Calculated properties

- Sr<sub>2</sub>Ge<sub>3</sub>O<sub>8</sub> (#12), (110)-oriented surface, O-terminated, with O and SrGe beneath, from the bulk band edges: HSE06 ionisation energy 7.29 eV
- Ca2Al2Hf2O9 (Pbcn), Ca vacancy: r2SCAN with HSE06 band edges luminescence band width at room temperature for capture of an electron by the defect with charge -1 0.74 eV
- rutile GeO2 (P42/mnm), As on Ge's site next to Ga on Ge's site: r2SCAN lowest energy found relative to the nearest-neighbour configuration for defects 4.41 Å apart in charge state 0 0.24 eV
- Ge5As2Te8 (P-3m1), (0001) surface, ending in Te over As: r2SCAN+rVV10 out-of-plane displacement of outer tellurium atoms (positive away from the slab centre) -0.01 Å
- Nb<sub>2</sub>Se<sub>9</sub> (#2), (1-10)-oriented surface, Se-terminated, with Se and Se beneath, from the bulk band edges: r2SCAN+rVV10 ionisation energy 4.95 eV
- fct CoPt, (100)-oriented surface, terminated by half a plane of Co, with Pt beneath: r2SCAN out-of-plane displacement of outer cobalt atoms (positive away from the slab centre) -0.28 Å
- Na<sub>2</sub>TeO<sub>3</sub> (#14), (001)-oriented surface, terminated by O (out of NaO<sub>2</sub>), with Te (out of TeO), O (out of TeO), NaO (out of NaO<sub>2</sub>), Na, Na, NaO<sub>2</sub>, TeO, TeO, NaO<sub>2</sub> and Na beneath, from the bulk band edges: r2SCAN electron affinity χ 1.99 eV
- C<sub>2</sub>H<sub>5</sub>KN<sub>3</sub>O<sub>3</sub>PS<sub>2</sub> (#2), (001)-oriented surface, H-terminated, with HS beneath, from the bulk band edges: HSE06 electron affinity χ 1.53 eV